DFT results

Formula; Case; Theory; Remark; Result
amorphous In-Ga-Zn oxide (In:Ga:Zn = 2:1:3); O atom (neighbours Ga at 1.85 Å (which has 4 O), In at 2.19 Å (6 O), In at 2.24 Å (6 O), In at 2.39 Å (6 O)), defect-free, quenched sample 1, 1 eV broadening, energy scale calibrated to ZnO's measured peak; r2SCAN with half a core hole; "such values missed their lab check; a learned potential made the glass"; "X-ray absorption onset E_onset at the O K edge (0.25 Mb criterion) 532.17 eV; normalized first moment of the O K-edge XAS spectrum over 528–548 eV 538.44 eV; energy of the 1st of 3 peaks in the oxygen K-edge X-ray absorption spectrum 534.0 eV; O K-edge XAS peak position (peak 2 of 3) 537.6 eV; O K-edge photoabsorption peak location (no. 3 of 3) 540.4 eV"
m-HfO2; N–Cu defect pair (N_O–Cu_i), charge -1, spin 1/2, on the O site with 4 Hf at a mean 2.20 Å, about C1 symmetry, nucleus: Hf with 7 O at 2.03 to 2.29 Å, 4.3 Å from the atom with the most spin; r2SCAN on HSE06 geometries; this charge is never the stable one; Voronoi atomic spin population ρ 0.018 electrons